Crystal & System & Theory & Remark & Harmonic vibrational frequency (intensity-weighted average) [cm⁻¹] & Harmonic wavenumber ν̃ of the deuterated analogue (D instead of H) [cm⁻¹] \\
\hline
otherwise hydrogen-terminated Si(110) surface & band of the bend of SiH bonded to three Si (the lower in wavenumber of 2 such; 2 modes per cell) at the reacting site after the step Si2H6(g) → SiH3* + SiH3* (at two bonded surface atoms (bare Ge and bare Ge)), 1.3 nm² per periodic cell & r2SCAN+rVV10 & the product may have lower forms & 615 & 463 \\